SiH2(NEt2)2 adsorbed on bare α-Al2O3(0001) (intact molecule, surface coverage 0.73 nm^-2) was studied in r²SCAN+rVV10 (remark: partly dissociated, with a bond stretched by over 18%), where its adsorbate net charge from Bader analysis equals 0.00 e and its vacuum-level change caused by the adsorbate equals -0.46 eV.